First-principles data

With RPBE ΔSCF on r²SCAN+rVV10 geometries, we obtain for a surface Ta atom (bonded to H and 3 N, and to 2 C and S of the adsorbate; 0.1 Å above the adsorbate-free surface's top heavy atom) beside reacted EtSH (split into C2H5 (on Ta), S (on Ta) and H (on Ta)) on bare θ-TaN(0001), ending in Ta (coverage 1.12 per nm²) (remark: its lab check passed, but had no case like this; the surface is metastable, as it has a lower form; other products may be lower) a tantalum 4f7/2 core-electron binding energy shift (ΔCEBE) from the same level in the substrate of -0.20 eV.